KRbNiO2 (#63)
functional: DFT-PBE
mass per unit volume: 3.209 g cm⁻³
nearest-neighbor distance averaged over all atoms: 2.148 Å
lattice parameter a: 5.872 Å
unit-cell edge length b: 12.97 Å
unit cell dimension c: 5.848 Å
avg. distance from Rb to its 5 NNs: 2.932 Å

Li4SO3 (#156)
functional: DFT-PBE
mass per unit volume: 2.175 g cm⁻³
nearest-neighbor distance averaged over all atoms: 1.921 Å
lattice parameter a: 3.417 Å
unit cell dimension c: 8.141 Å
avg. NN distance (O): 1.630 Å
avg. NN distance (S): 1.780 Å

Au2HgSiTe4 (#121)
functional: DFT (LDA)
mass per unit volume: 8.019 g cm⁻³
nearest-neighbor distance averaged over all atoms: 2.610 Å
lattice parameter a: 6.236 Å
unit cell dimension c: 12.07 Å
avg. distance from Au to its 4 NNs: 2.667 Å

Pd2HgTe3 (P-3m1)
functional: DFT-PBEsol
mass per unit volume: 9.221 g cm⁻³
nearest-neighbor distance averaged over all atoms: 2.673 Å
lattice parameter a: 7.909 Å
unit cell dimension c: 5.294 Å
avg. distance from Pd to its 6 NNs: 2.701 Å

ordered Sn0.5Ge0.5C (#11)
functional: DFT-PBE
mass per unit volume: 6.071 g cm⁻³
nearest-neighbor distance averaged over all atoms: 1.830 Å
lattice parameter a: 5.928 Å
unit-cell edge length b: 3.405 Å
unit cell dimension c: 6.161 Å
angle β between the conventional lattice vectors a and c: 108.7 deg

Ti3NbLi4 (#229)
functional: DFT-PBEsol
mass per unit volume: 3.626 g cm⁻³
nearest-neighbor distance averaged over all atoms: 2.699 Å
lattice parameter a: 6.232 Å
avg. distance from Nb to its 8 NNs: 2.699 Å
avg. distance from Ti to its 8 NNs: 2.699 Å

ScAlB10N12 (#44)
functional: PBE+D3(BJ)
mass per unit volume: 2.540 g cm⁻³
nearest-neighbor distance averaged over all atoms: 1.493 Å
lattice parameter a: 7.944 Å
unit-cell edge length b: 12.54 Å
unit cell dimension c: 4.571 Å
avg. distance from Al to its 3 NNs: 1.753 Å

CaMg2WO6 (#14)
functional: DFT-r2SCAN
mass per unit volume: 5.305 g cm⁻³
nearest-neighbor distance averaged over all atoms: 1.971 Å
lattice parameter a: 5.344 Å
unit-cell edge length b: 5.486 Å
unit cell dimension c: 9.501 Å
angle β between the conventional lattice vectors a and c: 124.1 deg